* free-standing ZrO2 slab (parent phase: polar orthorhombic Pca21, orientation: (100), cation layers: 6), polarization axis c, 1×2 in-plane supercell, no surface passivation, 1 Zr replaced by Ba plus 1 O vacancy per 51 Å², substitution in the cation layer nearest the surface: r2SCAN+rVV10 (remark: not checked against measurements; the doped film is only metastable) average bond-vector distortion on doping, cation layer 1 counted from the dopant side 0.69 Å, average bond-vector distortion on doping, cation layer 2 counted from the dopant side 0.25 Å, average bond-vector distortion on doping, cation layer 3 counted from the dopant side 0.07 Å, average bond-vector distortion on doping, cation layer 4 counted from the dopant side 0.03 Å, average bond-vector distortion on doping, cation layer 5 counted from the dopant side 0.02 Å, average bond-vector distortion on doping, cation layer 6 counted from the dopant side 0.01 Å
* 3MS on a bare Pd(111) slab, coverage 0.95 per nm², reacted: split into SiC3H9 (on Pd) and H (on Pd), 1 Si-H bond opened: vdW-DF2 (remark: the same calculation in r2SCAN+rVV10 missed its lab check; other products may be lower) energy of reactive adsorption from the gas phase, negative for exothermic adsorption -1.14 eV
* otherwise H-saturated diamond(001)-2×1 slab, reaction NH3(g) → NH2* + H* (dissociative adsorption) at the two atoms of one dimer (bare C and bare C), surface cell area 1.01 nm²: RPBE//r2SCAN+rVV10 (remark: r2SCAN+rVV10 missed its lab check on barriers) Ea (relative to the adsorbed state) 0.90 eV, transition-state energy relative to the separated reactants 0.89 eV, reverse barrier 2.95 eV
* clean (001) face of TiSi2 in the C54 structure, C atom (in C2H6ClSi; bonded to 3 H and Si; one of 2 alike) of reacted SiMe2Cl2 (split into C2H6ClSi (on Si and Ti) and Cl (on Ti)), 0.64 nm⁻² coverage: PBEsol ΔSCF on r2SCAN+rVV10 geometries (remark: its lab check passed, but had no case like this; the thin slab distorts; the surface is metastable, as it has a lower form; other products may be lower) C 1s binding energy (referenced to the Fermi level, calibrated to one measured line) 284.63 eV
* a-SiO2 with 4.1 surface OH sites per nm², band of the symmetric C-H stretch of CH3 bonded to N (one mode per cell) at the reacting site after the step (O)2Hf(NEtMe)2* + H2O → (O)2Hf(NEtMe)(OH)* + HNEtMe (earlier: Hf(NEtMe)4 binds at O-H and loses NEtMe as HNEtMe, then the grafted group loses NEtMe as HNEtMe to another O-H), 1.5 nm² supercell: r2SCAN+rVV10 (remark: such values missed their lab check in r2SCAN+rVV10; one small patch, and a learned potential made the glass; the product may have lower forms) harm. freq. 2965 cm^-1, anharmonic frequency (Morse estimate) 2830 cm^-1, ω_harm (D in place of H) 2128 cm^-1
* amorphous Si2N2O with surface concentrations [NH2] = 1.7 nm⁻², [OH] = 3.4 nm⁻² and [NH] = 3.4 nm⁻², etch step (*NH)2(*O)Si(OH) + HCl(g) → (*NH)2SiCl(OH) + *OH (HCl breaking the Si-O back bond), Si site with initial bond lengths Si-O 1.62, 1.66 Å and Si-N 1.70, 1.73 Å, breaking the 1.66 Å bond, 1.18 nm² cell: r2SCAN+rVV10 (remark: this method missed its lab check on barriers; a higher saddle may lie on the way; its edge-sharing tetrahedra may be unusually reactive; one patch of a glass that a learned potential made; one site of one small amorphous model; the saddle covers only a later part of the step; the surface is metastable, as it has a lower form) transition-state energy relative to the separated reactants 0.96 eV
* clean RuAl(110) slab, surface Ru atom (bonded to 6 Al and 4 Ru, and to O of the adsorbate; level with the adsorbate-free surface's top heavy atom) beside intact adsorbed phenol, 1.00 nm⁻² coverage: RPBE ΔSCF on r2SCAN+rVV10 geometries (remark: its lab check passed, but had no case like this) Ru 3d5/2 core-level shift with respect to the substrate line -0.08 eV
* SiIOH* → SiOH* + I* on the Si-terminated Mo5Si3(110) surface: rev-vdW-DF2 (remark: not checked against measurements) energy of reaction with all species adsorbed separately -0.65 eV
* amorphous HfO2 surface with OH at an areal density of 6.7 nm⁻², I atom (in I3Si; bonded to Si; one of 3 alike) of reacted SiI4 (split into I3Si (on O) and I (on Hf)), 0.84 nm⁻² coverage: r2SCAN ΔSCF on r2SCAN+rVV10 geometries (remark: not checked against measurements; one small patch, and a learned potential made the glass; other products may be lower) ΔBE(I 3d5/2) vs. I bonded to Si in SiI4(g) -1.74 eV, initial-state contribution to the iodine 3d5/2 chemical shift from iodine bonded to silicon in SiI4 vapour -0.72 eV, screening contribution to the I 3d5/2 binding energy shift with respect to I bound to Si in gaseous SiI4 -1.02 eV
* H_i near the SiO2/Si0.75Ge0.25(001) interface, Si0.75Ge0.25 coherently strained to Si, 0.6 Å deep in the amorphous SiO2 measured from interface #1, number of Si bonds 1 for charge +1 e and 1 for charge -1 e: HISS (remark: one site in one model; one charge is only metastable; includes a wider rearrangement of the stack; its rebonding leaves an atom further out short of a bond; the same calculation in HSE06 missed its lab check) thermodynamic charge transition level ε(0/-1) referenced to the Si0.75Ge0.25 valence band maximum 1.27 eV
* 2H-MoSe2 (P63/mmc) with Sn on 4.17% of the Mo sites (6.7×10²⁰ cm⁻³), bulk layered crystal, periodic array of neutral dopants, at the undoped r2SCAN+rVV10 lattice, no spin-orbit coupling: TASK on r2SCAN+rVV10 geometries (remark: not checked against measurements) calculated mean in-gap impurity-band position ⟨EIB⟩ − E_VBM (majority spin) 1.11 eV, calculated lowest energy of the dopant-induced majority-spin band in the gap, referenced to the top of the valence band 0.90 eV, calculated top of the majority-spin in-gap impurity band relative to the VBM 1.20 eV, filling fraction of the dopant-induced majority-spin band in the gap 0.0 %, degree of localisation on Sn of the majority-spin impurity band in the gap 0.0 %, proportion of the impurity-induced majority-spin gap states on the tin atom's nearest neighbours 2 %
* a regular Si-N bond near the interface of nitrided SiO2 on the polar faces of 4H-SiC, 0.3 Å into the amorphous SiO2 from interface 1, the Si face, (0001), of 4H-SiC against nitrided SiO2, total charge 0, reaction: Si-N + HF → Si-F + H-N: RPBE (remark: one path at one site in one model; an end point may not be fully relaxed; the path dips below its start; not checked against measurements) IS energy referenced to the separated reactants, neutral site and gas-phase HF 1.24 eV
* gas-phase formation of VHCl3 and SiCl(CH3)3 from VCl4 and SiH(CH3)3 via ligand exchange: ωB97M-V//ωB97X-D3(BJ) κ_Eckart (highest TS, 100 °C) 1, κ_Eckart (highest TS, 200 °C) 1, κ_Eckart (highest TS, 300 °C) 1, κ_Eckart (highest TS, 400 °C) 1
* 4H-SiC(0001) slab whose top Si atoms each carry one OH, ordered monolayer of the aminosilane C14H16F17NSi (O-H* + R-SiMe2(NMe2) → O-SiMe2R* + HNMe2, R = 1H,1H,2H,2H-perfluorodecyl), 1-molecule cell, 3.05 molecules/nm²: BEEF-vdW on rev-vdW-DF2 geometries (remark: this kind of calculation missed its lab check; on the hexagonally stacked one of this polytype's two terraces; such changes were mostly too negative; the uncoated slab has two close forms, which differ in work function; the reference surface relaxed to a lower form) WF shift vs. uncoated substrate (flat-band vacuum-level step) 1.00 eV
* gaseous Fe(CO)4(PMe3), name: tetracarbonyl(trimethylphosphine)iron: B2GP-PLYP-D3(BJ)//ωB97X-D3(BJ) (remark: not checked against measurements; the double hybrid and the other functionals disagree) first vertical ionization energy 8.87 eV, adiabatic ionization energy 8.49 eV
* amorphous InGaZnO4 surface with OH at an areal density of 6.9 nm⁻², surface O atom (bonded to Ga, and to Si of the adsorbate; 0.4 Å above the adsorbate-free surface's top heavy atom) beside the adsorbed product of the step O-SiCl3* + H2O → O-SiCl2(OH)* + HCl (earlier: SiCl4 binds at O-H and loses Cl as HCl), 0.86 nm⁻² coverage: r2SCAN on r2SCAN+rVV10 geometries (remark: one small patch, and a learned potential made the glass; the surface is metastable, as it has a lower form; the product may have lower forms) Bader atomic charge q(O) in the electronic ground state -1.47 e, Bader charge on core-ionised O, counting the hole's positive charge -0.83 e